Calculated properties

At the DFT-r2SCAN level, TaNbMo2P4 (space group Amm2, orthorhombic) shows a unit cell dimension a of 3.276 Å, a lattice parameter b of 6.492 Å, a cell parameter along the c axis of 11.39 Å, a density of 8.082 g/cm3, an average nearest-neighbor distance ⟨dNN⟩ of 2.476 Å and a shortest Nb–neighbor distance in the first coordination shell of 2.504 Å.
According to DFT-PBEsol, Li4CuAsF3 (space group P6/mmm, hexagonal) (uniaxial [0001] strain of +1.5%) has a V/N of 13 Å3/atom.
At the PBE+D3(BJ) level, Mo4S7Se (space group Cm) (+0.8% biaxial strain in the (100) plane) shows a strain-induced change in total energy of 1.662 meV per atom and a ⟨σ∥⟩ (tension positive) of 2.120 GPa.
According to DFT (LDA), VTiCN (space group P4/mmm, tetragonal) (uniaxial [001] strain of -2%) (remark: doubtful) has a strain-induced change in total energy of 7.939 meV per atom.
According to LAK, Sr2WTeO8 (space group I-4, tetragonal) (remark: doubtful) has a harmonic average of the effective mass of holes over crystal directions of 3.570 m_0.
At the PBE0 level, YAlO3 (space group Pnma) shows a calculated band gap Eg of 8.2 eV.
At the rSCAN level, W2S3Se (space group P3m1, trigonal) (remark: doubtful) shows a mean density of states in a window of roughly ±0.4 eV centred on EF of 0.357 states/eV per atom.
At the DFT-PBE level, NbMo2CrN4 (space group P-3m1) (remark: doubtful: it includes the strain energy of another functional's geometry) shows a formation enthalpy of -0.6 eV atom⁻¹.
According to MACE-MPA-0 (machine-learned potential), CrCuSeTe (space group P3m1) (+1.6% uniaxial strain along [0001], other dimensions held) has a strain-induced change in total energy of 1.368 meV per atom and a uniaxial stress (+ tensile, − compressive) of 1.317 GPa.
At the DFT-r2SCAN level, RbCuVO4 (space group P31c, trigonal) shows a total magnetic moment per atom of 0.1 μ_B/atom.
At the DFT-PBEsol level, Pd2In3 (space group P-3m1) shows a c-axis resistivity–mean free path product of 19.02 10⁻¹⁶ Ω m².
At the DFT-PBE level, RuV3O8 (space group Cmmm, orthorhombic) (under uniaxial strain of -1.5% in the [001] direction, other dimensions fixed) (remark: doubtful) shows a mean density of states in a window of roughly ±0.4 eV centred on EF of 0.535 states/eV per atom, a spin polarisation near the Fermi level of 40.14 %, a largest on-site spin moment of 0.544 μB, a strain-induced change in total energy of 2.442 meV per atom and a uniaxial stress (+ tensile, − compressive) of -4.856 GPa.